Within r2SCAN, a Ga atom (bonded to 4 O; 3.54 Å from the defect) at an O vacancy with one H 2.7 Å away (charge -1; as H on metal; the missing O was bonded to 1 In and 2 Ga; the metals nearest to the vacant site are Ga at 0.8 Å, In at 2.3 Å, Ga at 2.8 Å, Ga at 3.2 Å and Ga at 3.5 Å) in amorphous indium-gallium oxide (1:2 In:Ga) (remark: not checked against measurements; a learned potential made the glass; metals trap two of the electrons, and in HSE06 such forms are almost never as stable as charge +1; without the cell's charged background, about 0.2 eV higher per unit of positive charge; with the core hole its sign may differ) is found to have an initial-state Ga 1s binding energy relative to the average for gallium in the defect-free film of -0.16 eV and an initial-state contribution to the Ga 1s binding energy shift, referenced to the same atom with no defect present of 0.09 eV.
Within transition-state theory on RPBE//r2SCAN+rVV10, the etch step *Mg + *OH + HF(g) → *Mg-F + H2O(g) (HF turning OH into H2O) on MgO(111) hydroxylated with 13.1 bridging OH nm⁻² (simulation cell of 0.91 nm²) (remark: not checked against measurements; the saddle may be that of another motion) is found to have a log10(r/s⁻¹) for barrier crossing per vacant site from the gas at 1 Torr and 250 °C of 1.1, a log10(r/s⁻¹) for barrier crossing per vacant site from the gas at 1 Torr and 600 °C of 2.1, a log10 of the rate constant in s⁻¹ for reaction from the adsorbed state at 25 °C of 0.4, a log10 of the rate constant in s⁻¹ for reaction from the adsorbed state at 250 °C of 6.0 and a log10 of the rate constant in s⁻¹ for reaction from the adsorbed state at 600 °C of 8.9.
Within r2SCAN on HSE06 geometries, a Li dopant on a Ga site adjacent to a Sc dopant on a Ga site in GaN (charge 0, spin 1, about Cs symmetry, nucleus: Ga with 4 N at 1.93 to 1.95 Å, 1.95 Å from the atom with the most spin, mean of 2 alike) is found to have a C_Q(⁶⁹Ga) of 11.9 MHz and a Voronoi spin population of the atom of -0.007 electrons.
Within harmonic transition-state theory on r2SCAN+rVV10//rev-vdW-DF2, the reaction NH* + O* → OH* + N* on Si/Ti-terminated C54-TiSi2(131) (axes a < b < c) (remark: the same calculation in rev-vdW-DF2 missed its lab check on barriers) is found to have a log10 of the forward rate constant in site⁻¹ s⁻¹ at 200 °C and unit coverages of -8.3, a log10 of the forward rate constant in site⁻¹ s⁻¹ at 300 °C and unit coverages of -4.5, a log10 of the forward rate constant in site⁻¹ s⁻¹ at 400 °C and unit coverages of -1.9 and a log₁₀(k_−1/s⁻¹), reverse step, per site with θ = 1 for each reacting adsorbate, T = 300 °C of 2.6.
Within DD-r2SCAN, Ga on Al's site next to Hf on Al's site in α-Al2O3 (R-3c) (in its lowest form at each charge) (remark: not checked against measurements) is found to have a relaxation volume (charge state +1, electron reservoir at the VBM) of 13.0 Å^3, a trace of the relaxation volume tensor for q = +1, E_F at the CBM of 21.0 Å^3, a slope of defect formation energy vs. (001) biaxial tensile strain, charge state +1, Fermi level at VBM of -310 meV/% and a dE_f/dε (uniaxial stress ∥ [100], tensile ε > 0, q = +1, E_F = E_VBM) of -109 meV/%.
Within HSE06 ΔSCF on r2SCAN+rVV10 geometries, a surface In atom (bonded to 5 O, and to F of the adsorbate; 1.0 Å below the adsorbate-free surface's top heavy atom; one of 2 alike) beside intact adsorbed MoF6 on clean bixbyite In2O3(111) surface (surface coverage 0.56 nm⁻²) (remark: its lab check passed, but had no case like this; partly dissociated, with a bond stretched by over 18%; at best metastable, as a reacted form is lower; a bond of the surface opens) is found to have a XPS chemical shift of In 3d5/2 from the substrate component of 0.16 eV.
Within r2SCAN+rVV10, a Cl atom (in Cl5Si2; bonded to Si; Cl-Si 2.04 Å; one of 2 alike) of the adsorbed product of the step O-H* + Si2Cl6 → O-Si(SiCl3)Cl2* + HCl (SiCl3 = trichlorosilyl) on OH-terminated m-HfO2(001) (7.6 bridging OH nm⁻²) (surface coverage 0.95 nm⁻²) (remark: the product may have lower forms) is found to have a perpendicular height above the outermost heavy atom of the adsorbate-free substrate of 4.2 Å.
Within HSE06 on r2SCAN+rVV10 geometries, tetragonal Hf0.5Zr0.5O2 (P42/nmc) doped with nitrogen on 3.12% of the anion sites, charge-balanced by oxygen vacancies on 1.56% of the O sites (lattice-matched to the polar phase's (111) plane under -2% biaxial strain, own minimum-energy orientation, cation disorder from a single Hf16Zr16O61N2 SQS) (remark: the same calculation in r2SCAN+rVV10 missed its lab check) is found to have an energy relative to the polar orthorhombic Pca2_1 film of 6.8 meV per formula unit.